First-principles data

Q: What does r2SCAN+rVV10 give for germanium replacing thallium in AgCl₆Li₂Tl (R3) (1 in every 4 substituted)?
A: The ΔE_sub is 0.43 eV.

Task: estimate the HSE result for the NiPt₃RhW(110) surface (Cmcm) (8.1 Å thick film).
Answer: D(E) averaged from about 0.2 eV below to about 0.2 eV above EF 0.419 states/eV per atom, spin polarization ratio near the Fermi energy -0.54 % and largest atomic spin magnetic moment 1.376 Bohr magnetons

Task: estimate the rVV10 result for an atomically thin sheet of CdI2-type cobaltous bromide (layer count 4).
Answer: magnetic moment per atom 1.00 μ_B/atom

Task: estimate the GGA-PBEsol result for the C₄MoTi₃(010) surface (C2/m) (4.6 Å thick film).
Answer: D(E) averaged from about 0.2 eV below to about 0.2 eV above EF 0.538 states/eV per atom

Q: What does r²SCAN give for W substituting for Ti in TiNbSi (P31m) (1 in 9)?
A: The ΔE_sub is 1.26 eV.

Task: estimate the HSE result for lanthanum replacing strontium in F₆NaRhSr (P312) (with 16.7% lanthanum).
Answer: calculated largest Eg near the Fermi energy 3.836 eV, calculated energy separation between the highest filled and lowest empty states 0.000 eV, total magnetic moment per cell 1 Bohr magnetons and largest atomic spin magnetic moment 0.131 Bohr magnetons

Task: estimate the HSE result for tin replacing indium in InPd₂Sb (P6̄m2) (1 in every 8 substituted).
Answer: ΔE_sub -0.13 eV

Q: What does r2SCANh give for AlB₃NP₃ (Amm2)?
A: The V/N is 11.7 Å^3/atom.

Task: estimate the HSE03 result for ZrVS4 (Pc).
Answer: largest atomic spin magnetic moment 1.462 Bohr magnetons

Task: estimate the GGA-PBEsol result for the BaMgO₅Y₂(100) surface (Immm) (7.5 Å thick film).
Answer: calculated min. direct gap 2.510 eV

Task: estimate the HISS result for the AlGa₂O₆Sc(001) surface (C2/c) (5.2 Å thick film).
Answer: VBM depth below vacuum 8.77 eV

Task: estimate the LDA result for molybdenum replacing tantalum in B-ditantalum pentoxide (with 12.5% molybdenum).
Answer: total magnetic moment per cell 1 Bohr magnetons and largest atomic spin magnetic moment 0.651 Bohr magnetons

Q: What does PET-OMat-S (machine-learned potential) give for La₅RuSn₂ (Pbam)?
A: The minimum optical phonon frequency ω_min at the Γ point (imaginary modes negative) is 39.15 cm^-1.

Task: estimate the LDA result for the (10-10) surface of C14 Laves phase ScTc2 (P63/mmc) (13.5 Å film).
Answer: work function Φ 3.44 eV

Task: estimate the HSE result for the CMn₂Zn(112̄0) surface (R3m) (8.4 Å thick film).
Answer: magnetic moment per atom 1.46 μ_B/atom

Q: What does r²SCAN give for TiNb5Rh4Cu4Al2 (Fmm2)?
A: The ρ is 8.536 g cm⁻³, the mean nearest-neighbour (NN) spacing is 2.541 angstrom, the cell length a is 8.710 angstrom, the cell parameter along the b axis is 8.777 angstrom, the lattice parameter c is 12.54 angstrom and the average bond length from Ti to its 4 closest atoms is 2.594 angstrom.